First-principles data

Formula  System  Method  Remark  Result
amorphous InGaZnO4 (cooled at 270 K/ps)  O atom (neighbours In at 2.05 Å (which has 5 O), Zn at 2.09 Å (5 O), In at 2.11 Å (5 O), In at 2.45 Å (6 O)), defect-free, quenched sample 6  HSE06 ΔSCF on r2SCAN geometries  not checked against measurements; a learned potential made the glass  core-level O 1s binding-energy shift (relative to its element's mean in the defect-free film) -0.47 eV
α-cristobalite SiO2(101) with 4.9 single silanols per nm²  O atom (in Cl3H2HfO3Si; bonded to Si and Hf) of the adsorbed product of the step Si-O-H* + HfCl4 → Si-O-HfCl3* + HCl (earlier: SiCl4 binds at O-H and loses Cl as HCl, then H2O replaces the grafted group's Cl with OH, releasing HCl (three times)), coverage 0.61 per nm²  PBEsol ΔSCF on r2SCAN+rVV10 geometries  not checked against measurements; the product may have lower forms  core-level O 1s binding-energy shift (relative to O bonded to 2 H in gaseous H2O) -2.61 eV